Computed values

Within DFT (r2SCAN), the (100) face of Pb4S2SeTe in C2/m, No. 12 (21.1 Å slab) is found to have a calculated band gap of 0.92 eV.
Cd on the Cu site in Sc4AgCu in P4/mmm, No. 123 (site fraction 1/4) was studied in hybrid DFT (HSE06) (remark: doubtful), where its net spin moment of the cell equals 12.19 μB.
The (010) face of SrAu2SnS4 in I222, No. 23 (19.0 Å slab) was studied in DFT (r2SCAN), where its calculated smallest direct gap equals 1.546 eV.
The (001) face of MoNi2 in Cmcm, No. 63 (8.3 Å slab) was studied in DFT-PBEsol, where its density of states within about 0.2 eV of the Fermi level equals 0.938 states/eV per atom.
Nb on the Ta site (site 2 of 2) in 6R-tantalum disulfide (Nb doping level: 25%) was studied in PBEsol+DMFT, where its largest lasting moment of a d shell in the paramagnet equals 0.252 μB and its largest instantaneous moment of a d shell equals 1.696 μB.
Within DFT (r2SCAN), Ni7Cu2 in P-31m is found to have a density of states within about 0.2 eV of the Fermi level of 1.071 states/eV per atom, a spin polarisation near the Fermi level of -71.32 % and a largest spin moment on one atom of 0.731 μB.
A neutral C interstitial defect in CaAuAl4Ge2 in R-3m, No. 166 (32-atom supercell, elemental reference states) was studied in DFT (r2SCAN), where its formation energy equals 3.03 eV.
Within GAM, a neutral W monovacancy in ZnWF6 in R-3, No. 148 (32-atom supercell, elemental reference states) is found to have a formation energy of 1.29 eV.
Neutral interstitial S in Ba3Nb2S7 in I4/mmm, No. 139 (24-atom supercell, elemental reference states) was studied in r2SCAN+SOC (remark: doubtful: it includes the strain energy of another functional's geometry), where its formation energy equals 0.73 eV.
Within DFT (r2SCAN), W substituting for Ba in cubic BaSnO3 in Pm-3m (1 in 7) (remark: doubtful: the result may have an error that comes from the set-up or the analysis) is found to have a mean distance from the doped site to its 12 nearest neighbours of 2.845 Å.
Within DFT (r2SCAN), Ni2ZnSn2Pb2 in Cm, No. 8 is found to have a volume of 20.7 Å³ per atom.
Within DFT (r2SCAN), La2AgZn4Ge3 in P-4m2, No. 115 is found to have a density of states within about 0.4 eV of the Fermi level of 0.262 states/eV per atom.